KNaS (Pnma), I_{S} center, 1 in 8 by HSE06 hybrid DFT => calculated widest gap near the Fermi level 3.048 eV, calculated gap between filled and empty levels 0.000 eV
Cs₃VO₂S₂ (Imm2), (100) surface plane, 16.3 Å film by HSE06 hybrid DFT => calculated smallest direct gap 3.294 eV
YPt2Al (R-3m), (11-20) surface, 4.3 Å film by DFT (PBEsol) (remark: doubtful) => density of states within about 0.2 eV of the Fermi level 0.337 states/eV per atom
K₂CdSnS₄ (I4̄), (100) surface plane, 18.1 Å film by r2SCAN meta-GGA => electron affinity 3.81 eV
Ti₂Rh (I4/mmm), (110) surface plane, 8.6 Å film by HSE06 hybrid DFT => density of states within about 0.2 eV of the Fermi level 0.818 states/eV per atom
Ir₂CuZn₅ (I4/mmm), Cd_{Zn} center (next to 2 Cu, 4 Ir and 6 Zn), 1 in 20 by DFT (PBEsol) => density of states within about 0.4 eV of the Fermi level 0.347 states/eV per atom
Pt2NiZn (I4/mmm), (100) surface, 7.8 Å film by DFT (PBEsol) => density of states within about 0.2 eV of the Fermi level 1.016 states/eV per atom, spin polarisation near the Fermi level -41.11 %, largest spin moment on one atom 0.672 μB
CaIr2SiGe (I4mm), neutral Ca vacancy, 25-atom cell, from the pure elements by vdW-DF-cx (remark: doubtful: it includes the strain energy of another functional's geometry) => defect formation energy 4.11 eV